With PBEsol, we obtain for the M'-GdTaO4 (010) surface (16.4 Å film) an ionization potential (IP) of 7.36 eV.
Calculations on a 2D sheet of V2O5 (P2_1/c) (1 layer) with r2SCAN+rVV10 yield an ionization potential (IP) of 9.16 eV.